First-principles data

At the r2SCAN level, Tl2MgNp3O12 [#12] shows an energy of formation of -2.48 eV/atom.
At the r2SCAN+rVV10 level, C6H4BO2Br [#15] shows an energy of formation of -0.43 eV/atom.
According to r2SCAN+rVV10, Ag2MgSbS4 [#82] has an energy of formation of -0.45 eV/atom.
According to r2SCAN, SrRuAgP [#129] has an energy of formation of -0.71 eV/atom.